First-principles data

Calculations on beta-diplatinum silicide (under biaxial strain of -1.5% in the (0001) plane) with DFT (PBEsol) yield an a of 6.390 Å, a lattice constant c of 3.634 Å, a calculated density of 16.22 g/cm³, a mean nearest-neighbour distance of 2.401 Å, a shortest Pt–neighbor distance in the first coordination shell of 2.350 Å and a d_max from Pt to its first coordination shell of 2.848 Å. In the lab, unstrained Pt2Si (C22, P-62m) shows a = 6.525, c = 3.603 Å. In the lab, unstrained Pt2Si (β, Fe2P type, P-62m) shows a density of 16.271 g/cm³ (X-ray density).
Calculations on RuMn3Ge4 (R3) (at a pressure of 4 GPa) with DFT (PBE) yield a volume of 14 Å³ per atom.